Task: estimate the r²SCAN result for the 12 O atoms (those within 4 Å of the defect) at an O vacancy (charge +2; the missing O was bonded to 2 In and 2 Zn; nearest metals In at 2.0 Å, Zn at 2.5 Å, In at 2.6 Å, Zn at 3.1 Å and Zn at 3.3 Å) in low-density amorphous InGaZnO4 (5.53 g/cm³) (remark: not checked against measurements; a learned potential made the glass; includes a lasting rearrangement of the glass; without the cell's charged background, about 0.2 eV higher per unit of positive charge).
Answer: mean initial-state O 1s binding-energy shift (relative to the same atoms without the defect) 0.11 eV

Task: estimate the r²SCAN result for the 10 O atoms (those within 4 Å of the defect) at an O vacancy (charge +2; the missing O was bonded to 2 In and 2 Zn; nearest metals In at 2.4 Å, Zn at 2.5 Å, Zn at 2.5 Å, In at 2.7 Å and Zn at 3.0 Å) in a-InGaZnO (In:Ga:Zn = 5:1:3) (remark: not checked against measurements; a learned potential made the glass; without the cell's charged background, about 0.2 eV higher per unit of positive charge).
Answer: mean initial-state O 1s binding-energy shift (relative to the same atoms without the defect) 0.36 eV